Calculated properties

CsTl3Sn4S6 in P-1, no. 2 | Boltzmann equation in r2SCAN+rVV10 | share of the lattice thermal conductivity that is tunnelling between modes at 300 K by the Boltzmann equation in r2SCAN 41.97 % | ratio of the best direction's lattice thermal conductivity to the worst's at 300 K by the Boltzmann equation in r2SCAN 2.05 | lattice thermal conductivity in its worst direction at 300 K by the Boltzmann equation in r2SCAN 0.31 W/(m K) | mean width of the phonons, as a share of their frequency, at 300 K by the Boltzmann equation in r2SCAN 6.39 % | mean lattice thermal conductivity in r2SCAN with dispersion forces at 300 K 0.44 W/(m K)